{"compound": "α-alumina", "space_group": "R-3c, No. 167", "system": "C_Al–C_Al, lowest formation energy configuration for each q", "method": "HSE06", "remark": "the supercell may bias an open shell's anisotropy; not checked against measurements", "strain derivative of the defect formation energy, dE_f/dε, for biaxial tension in the (001) plane, q = +3, E_F at the VBM [meV/%]": 329, "dE_f/dε for uniaxial stress ∥ [100] (ε > 0 in tension, q = +3, E_F = E_VBM, min. over orientations) [meV/%]": 78, "max ∂E_form/∂ε for [100] uniaxial stress, tension positive, maximum taken over orientations, charge state q = +3, ε_F = VBM [meV/%]": 143}
{"compound": "InGaZnO4 (IGZO)", "space_group": "P2/m, No. 10", "system": "Li_Zn–H_i, cation-ordered structure, lowest-energy configuration for each charge state", "method": "HSEsol", "remark": "the supercell may bias an open shell's anisotropy; not checked against measurements", "strain derivative of the defect formation energy, dE_f/dε, for biaxial tension in the (001) plane, q = +1, E_F at the VBM [meV/%]": 58, "strain coefficient of the formation energy for uniaxial stress along [100], tension positive, charge state q = +1, E_F = VBM [meV/%]": 11}
{"compound": "polar orthorhombic hafnium oxide", "space_group": "Pca21, No. 29", "system": "Zr_Hf, lowest formation energy configuration for each q", "method": "DD-r2SCAN", "remark": "the supercell may bias an open shell's anisotropy; not checked against measurements", "strain derivative of the defect formation energy, dE_f/dε, for biaxial tension in the (001) plane, q = -1, E_F at the VBM [meV/%]": -75, "strain coefficient of the formation energy for uniaxial stress along [100], tension positive, charge state q = -1, E_F = VBM [meV/%]": 8}
{"compound": "bixbyite indium oxide", "space_group": "Ia-3, No. 206", "system": "Hg_In, lowest formation energy configuration for each q", "method": "HSE06", "remark": "the supercell may bias an open shell's anisotropy; not checked against measurements", "lower bound over defect orientations of the formation energy change per unit tensile biaxial strain in the (001) plane, defect charge 0 [meV/%]": -63, "max. slope of formation energy vs. (001) biaxial tensile strain across orientational variants of the defect, charge 0 [meV/%]": -38, "minimum ∂E_form/∂ε over orientations, uniaxial tension along [110] with lateral relaxation, charge state 0 [meV/%]": -40, "rate of change of the formation energy with uniaxial-stress tensile strain along [110], q = 0, highest value over orientations [meV/%]": 14}
{"compound": "monoclinic gallium oxide", "system": "Li_Ga–V_O, lowest formation energy configuration for each q", "method": "DD-r2SCAN", "remark": "the supercell may bias an open shell's anisotropy; not checked against measurements", "strain derivative of the defect formation energy, dE_f/dε, for biaxial tension in the (001) plane, q = +2, E_F at the VBM [meV/%]": -115, "strain coefficient of the formation energy for uniaxial stress along [100], tension positive, charge state q = +2, E_F = VBM [meV/%]": -28}
{"compound": "beta-silicon nitride", "system": "Mn_Si, lowest formation energy configuration for each q", "method": "r2SCAN", "remark": "the supercell may bias an open shell's anisotropy; not checked against measurements", "strain derivative of the defect formation energy, dE_f/dε, for biaxial tension in the (001) plane, q = -1, E_F at the VBM [meV/%]": -156, "dE_f/dε for uniaxial stress ∥ [100] (ε > 0 in tension, q = -1, E_F = E_VBM, min. over orientations) [meV/%]": -81, "max ∂E_form/∂ε for [100] uniaxial stress, tension positive, maximum taken over orientations, charge state q = -1, ε_F = VBM [meV/%]": 3}
{"compound": "argutite (germanium dioxide)", "system": "Al_Ge, lowest formation energy configuration for each q", "method": "HSE06", "remark": "the supercell may bias an open shell's anisotropy; not checked against measurements", "dE_f/dε for biaxial strain in the (001) plane, tension positive, q = 0 [meV/%]": -20, "dE_f/dε (uniaxial stress ∥ [100], tensile ε > 0, q = 0) [meV/%]": -6}
{"compound": "α-quartz SiO2", "space_group": "P3221", "system": "interstitial F next to interstitial H, in its lowest form at each charge", "method": "r2SCAN", "remark": "the supercell may bias an open shell's anisotropy; not checked against measurements", "strain derivative of the defect formation energy, dE_f/dε, for biaxial tension in the (001) plane, q = +1, E_F at the VBM [meV/%]": 14, "dE_f/dε for uniaxial stress ∥ [100] (ε > 0 in tension, q = +1, E_F = E_VBM, min. over orientations) [meV/%]": -12, "max ∂E_form/∂ε for [100] uniaxial stress, tension positive, maximum taken over orientations, charge state q = +1, ε_F = VBM [meV/%]": 19}
{"compound": "MgO (magnesium oxide)", "system": "Mn_Mg, lowest formation energy configuration for each q", "method": "r2SCAN", "remark": "the supercell may bias an open shell's anisotropy; not checked against measurements", "strain derivative of the defect formation energy, dE_f/dε, for biaxial tension in the (001) plane, q = +2, E_F at the VBM [meV/%]": -10, "strain coefficient of the formation energy for uniaxial stress along [110], tension positive, charge state q = +2, E_F = VBM [meV/%]": -5}
{"compound": "HfZrO4", "space_group": "Pc", "system": "vacancy of O next to a vacancy of O, an ordered alloy, in its lowest form at each charge", "method": "r2SCAN", "remark": "the supercell may bias an open shell's anisotropy; not checked against measurements", "strain derivative of the defect formation energy, dE_f/dε, for biaxial tension in the (001) plane, q = +1, E_F at the VBM [meV/%]": 48, "strain coefficient of the formation energy for uniaxial stress along [100], tension positive, charge state q = +1, E_F = VBM [meV/%]": -6}